the gas-phase dissociation WSF3 → WF3 + S
functional: PBE0-D3(BJ)//ωB97X-D3(BJ)
remark: not checked against measurements; a ground state's spin is unsure
dissociation energy at 0 K: 4.91 eV

gas-phase dissociation Ru(cod)(CO)2 → Ru(CO)2 + cod, cod: 1,5-cyclooctadiene
functional: ωB97M-V//ωB97X-D3(BJ)
remark: not checked against measurements
dissociation energy at 0 K: 2.65 eV

the gas-phase dissociation SiOI → SiO + I
functional: CCSD(T)//ωB97X-D3(BJ)
remark: not checked against measurements
dissociation energy at 0 K: 0.43 eV

vapor-phase elimination of atomic Cl from WCl5 to give WCl4
functional: ωB97M-V//ωB97X-D3(BJ)
remark: not checked against measurements
dissociation energy at 0 K: 2.65 eV

gas-phase dissociation SnMe2 → SnMe + CH3
functional: r2SCAN-D4//ωB97X-D3(BJ)
remark: not checked against measurements
dissociation energy at 0 K: 2.16 eV

the gas-phase dissociation SnMe3(SiMe3) → SnMe2(SiMe3) + CH3
functional: PBE0-D3(BJ)//ωB97X-D3(BJ)
remark: not checked against measurements
dissociation energy at 0 K: 2.79 eV

gas-phase dissociation MoO2Cl(OEt) → MoOCl(OEt) + O
functional: ωB97M-V//ωB97X-D3(BJ)
remark: not checked against measurements; unsure, as CCSD(T) disagrees
dissociation energy at 0 K: 6.04 eV

gas-phase dissociation Y(tBu)Cl2 → Y(tBu)Cl + Cl
functional: ωB97M-V//ωB97X-D3(BJ)
remark: not checked against measurements
dissociation energy at 0 K: 5.45 eV

Pt(O2CH) → Pt + O2CH (gas phase)
functional: r2SCAN-D4//ωB97X-D3(BJ)
remark: not checked against measurements; a ground state's spin is unsure
dissociation energy at 0 K: 3.01 eV

the gas-phase dissociation SnCl2(OEt) → SnCl(OEt) + Cl
functional: B2GP-PLYP-D3(BJ)//ωB97X-D3(BJ)
remark: not checked against measurements
dissociation energy at 0 K: 1.70 eV

gas-phase dissociation ZnCl2(PMe3) → ZnCl2 + PMe3
functional: r2SCAN-D4//ωB97X-D3(BJ)
remark: not checked against measurements
dissociation energy at 0 K: 1.14 eV

the gas-phase dissociation HfCl(NH2) → Hf(NH2) + Cl
functional: PBE0-D3(BJ)//ωB97X-D3(BJ)
remark: not checked against measurements; the spin-orbit correction may lower a closed shell slightly too much
dissociation energy at 0 K: 5.20 eV

gas-phase dissociation Mo(MeCp)(CO)2(NO) → Mo(MeCp)(CO)(NO) + CO
functional: PBE0-D3(BJ)//ωB97X-D3(BJ)
remark: not checked against measurements
dissociation energy at 0 K: 2.33 eV

gas-phase dissociation SnH2Ph → SnH2 + Ph
functional: B2GP-PLYP-D3(BJ)//ωB97X-D3(BJ)
remark: not checked against measurements
dissociation energy at 0 K: 2.23 eV

gas-phase dissociation α-terpinene → C9H13 (SMILES C[CH]C1=CC=C(C)CC1) + CH3, parent molecule: 1-isopropyl-4-methyl-1,3-cyclohexadiene
functional: ωB97M-V//ωB97X-D3(BJ)
remark: not checked against measurements
dissociation energy at 0 K: 2.86 eV

the gas-phase dissociation SnH2Et → SnHEt + H
functional: r2SCAN-D4//ωB97X-D3(BJ)
remark: not checked against measurements
dissociation energy at 0 K: 2.14 eV

gas-phase dissociation BH(OiPr) → BH + OiPr
functional: ωB97M-V//ωB97X-D3(BJ)
remark: not checked against measurements
dissociation energy at 0 K: 5.09 eV

gas-phase dissociation SiH3(nPr) → SiH2(nPr) + H
functional: ωB97M-V//ωB97X-D3(BJ)
remark: not checked against measurements
dissociation energy at 0 K: 3.96 eV

gas-phase dissociation TaF5(py) → TaF5 + pyridine, py: pyridine
functional: ωB97M-V//ωB97X-D3(BJ)
remark: not checked against measurements
dissociation energy at 0 K: 1.47 eV

gas-phase dissociation FeCpH(CO) → FeCp(CO) + H
functional: B2GP-PLYP-D3(BJ)//ωB97X-D3(BJ)
remark: not checked against measurements; spin-contaminated
dissociation energy at 0 K: 2.62 eV

vapor-phase elimination of atomic H from RuH2(PF3)2 to give RuH(PF3)2
functional: ωB97M-V//ωB97X-D3(BJ)
remark: not checked against measurements
dissociation energy at 0 K: 3.00 eV

gas-phase dissociation TiCpH3 → TiCpH2 + H
functional: PBE0-D3(BJ)//ωB97X-D3(BJ)
remark: not checked against measurements
dissociation energy at 0 K: 2.25 eV

gas-phase dissociation ZnCl(OtBu) → Zn(OtBu) + Cl
functional: B2GP-PLYP-D3(BJ)//ωB97X-D3(BJ)
remark: not checked against measurements
dissociation energy at 0 K: 4.44 eV

gas-phase dissociation C5Me5H → C5Me5 + H, parent molecule: pentamethylcyclopentadiene
functional: ωB97M-V//ωB97X-D3(BJ)
remark: not checked against measurements
dissociation energy at 0 K: 3.29 eV

gas-phase dissociation SiEtCl3 → SiEtCl2 + Cl
functional: B2GP-PLYP-D3(BJ)//ωB97X-D3(BJ)
remark: not checked against measurements
dissociation energy at 0 K: 4.73 eV

vapor-phase elimination of atomic H from Nb(O)H3 to give Nb(O)H2
functional: B2GP-PLYP-D3(BJ)//ωB97X-D3(BJ)
remark: not checked against measurements
dissociation energy at 0 K: 2.88 eV

gas-phase dissociation ZnEt2(py) → ZnEt2 + pyridine, py: pyridine
functional: r2SCAN-D4//ωB97X-D3(BJ)
remark: not checked against measurements
dissociation energy at 0 K: 0.43 eV

gas-phase dissociation ZnCl(NEt2) → Zn(NEt2) + Cl
functional: ωB97M-V//ωB97X-D3(BJ)
remark: not checked against measurements
dissociation energy at 0 K: 4.69 eV

vapor-phase elimination of atomic Cl from NiCl2 to give NiCl
functional: ωB97M-V//ωB97X-D3(BJ)
remark: not checked against measurements; an electronic state is unsure
dissociation energy at 0 K: 3.74 eV

gas-phase dissociation Sn(NEtMe)4 → Sn(NEtMe)3 + NEtMe
functional: r2SCAN-D4//ωB97X-D3(BJ)
remark: not checked against measurements
dissociation energy at 0 K: 1.93 eV

the gas-phase dissociation InMe2(NCO) → InMe(NCO) + CH3
functional: PBE0-D3(BJ)//ωB97X-D3(BJ)
remark: not checked against measurements
dissociation energy at 0 K: 2.57 eV

gas-phase dissociation ZnH(hmds) → Zn(hmds) + H, hmds: bis(trimethylsilyl)amido
functional: B2GP-PLYP-D3(BJ)//ωB97X-D3(BJ)
remark: not checked against measurements
dissociation energy at 0 K: 3.40 eV